Calculations on surface-bound N(CH3)3 on aluminum-terminated θ-CuAl2(001) with optB88-vdW//rev-vdW-DF2 (remark: the same calculation in rev-vdW-DF2 missed its lab check) yield an adsorption energy E_ads (negative = bound) of -1.04 eV and a ΔEf (vs. CH4(g), NH3(g), H2(g)) of 1.57 eV.

With optB88-vdW//r2SCAN+rVV10, we obtain for Mo(CO)6 adsorbed on a full inhibitor layer of butylamine (bound by BuNH2 + OH* → C4H10N* + H2O; 3.6 per nm²), less one molecule per cell, on amorphous Al2O3 with 7.2 OH per nm² (1.11 nm² cell) (remark: not checked against measurements; one patch of a glass that a learned potential made; the slab has a lower form) an adsorption energy of the intact molecule, negative when bound of -0.86 eV.

Calculations on antipolar orthorhombic Pbca Hf0.5Zr0.5O2 with an ytterbium cation fraction of 12.5% and a compensating oxygen-vacancy concentration of 3.12% of O sites (fully relaxed Hf14Zr14Yb4O62 supercell, one special quasi-random structure) with r2SCAN+rVV10 (remark: not checked against measurements) yield a pseudocubic lattice parameter, shortest axis of 5.052 Å, an intermediate pseudocubic lattice constant of 5.116 Å and a maximum pseudocubic lattice parameter of 5.249 Å.

Calculations on a C atom (in C5H7O2; bonded to H and 2 C) of reacted acetylacetone (enol) (split into C5H7O2 (on Zr) and H (on O)) on bare monoclinic-phase ZrO2 (-111) substrate (surface concentration Γ = 0.75 nm⁻²) with r2SCAN ΔSCF on r2SCAN+rVV10 geometries (remark: not checked against measurements; other products may be lower) yield a C 1s core-level shift with respect to the C bound to H and 2 C atoms in gaseous Hacac of -0.76 eV, an initial-state part of the C 1s shift (relative to C bonded to H and 2 C in gaseous Hacac) of 0.55 eV and a final-state (screening) part of the C 1s shift (relative to C bonded to H and 2 C in gaseous Hacac) of -1.31 eV.

With r2SCAN, we obtain for V_O containing one H in a-Ga2O3 (defect charge 0, H bridging two Ga at 1.70 and 1.71 Å, H to nearest O 2.37 Å) (remark: a learned potential made the glass) a Bader charge of H of -0.45 e.

Calculations on the reaction Ti(N(CH3)2)4* + H* → Ti(N(CH3)2)3* + HN(CH3)2* on Si-terminated C54-TiSi2(111) with RPBE//rev-vdW-DF2 (remark: this method puts whole depositions too far uphill) yield an energy of reaction with all species adsorbed separately of -0.46 eV.

With r2SCAN, we obtain for Ru (hcp) sigma-7 (21-30)[0001] symmetric tilt boundary containing Co (replacing Ru at the most compressed boundary site, coverage of one solute atom per 0.61 nm²) (remark: this method missed its lab check) a dopant or impurity segregation energy, bulk Ru substitutional site as zero (negative if trapped) of -0.50 eV.

Calculations on O on the P site next to O on the P site (O_P–O_P) in InP (lowest-energy configuration for each charge state) with r2SCAN yield a lowest principal value of the force dipole tensor at defect charge q = 0 (positive when it dilates the crystal) of -20.4 eV, an intermediate principal elastic dipole component, charge 0 (sign convention: positive = expansive) of -16.1 eV and a largest principal value of the elastic dipole tensor in charge state 0 (positive for lattice expansion) of -9.4 eV.